First-principles data

Q: What does PBE+D3(BJ) give for Al8P7As [Cm] (remark: doubtful)?
A: The m_h* (harmonic average over directions) is 0.317 m₀.

Task: estimate the PW91 result for Ba2AgInO4 [P4/mmm] (remark: doubtful).
Answer: m_h* (harmonic average over directions) 0.643 m₀

Q: What does GLLB-SC give for Ge2Si3 [Cm] (external pressure of 3 GPa)?
A: The m_h* (harmonic average over directions) is 0.185 m₀.

Task: estimate the GGA-PBE result for SnGe2SiO8 [Cmm2] ((001)-plane biaxial strain: +2%).
Answer: m_h* (harmonic average over directions) 1.479 m₀, E_strain 6.991 meV/atom and mean biaxial stress (tension positive) 5.732 GPa

Task: estimate the r²SCAN result for CdZnTe2 [Cm] ((001)-plane biaxial strain: +1.5%).
Answer: m_h* (harmonic average over directions) 0.269 m₀, E_strain 2.640 meV/atom and mean biaxial stress (tension positive) 0.941 GPa

Q: What does PBE+D3(BJ) give for In3Ga4AlSe8 [P3m1] (under uniaxial strain of +1% in the [1-100] direction)?
A: The m_h* (harmonic average over directions) is 0.188 m₀, the E_strain is 0.514 meV/atom and the uniaxial normal stress (compression negative) is 0.703 GPa.

Q: What does r²SCAN give for CaVAsO6 [Cm] (+1% biaxial strain in the (001) plane, other dimensions held) (remark: doubtful)?
A: The m_h* (harmonic average over directions) is 6.805 m₀.

Q: What does GGA-PBE give for Mg2TlInH6 [P4/mmm] (remark: doubtful: the gap is so narrow that the bands may be inverted)?
A: The m_h* (harmonic average over directions) is 0.363 m₀.